Simulation summary

With r²SCAN, we obtain for an O atom (bonded to 2 In, 1 Ga and 1 Zn; 3.29 Å from the defect) at an O vacancy (charge +2; the missing O was bonded to 1 Ga and 3 Zn; nearest metals Zn at 2.1 Å, Zn at 2.6 Å, Zn at 2.7 Å, Ga at 2.9 Å and In at 3.5 Å) in InGaZnO4 with an amorphous structure (remark: not checked against measurements; a learned potential made the glass; without the cell's charged background, about 0.2 eV higher per unit of positive charge; with the core hole its sign may differ) an initial-state O 1s core-level binding energy shift relative to the O average in the defect-free film of 0.53 eV and an initial-state chemical shift of the O 1s XPS binding energy from the same atom's defect-free value of 0.15 eV.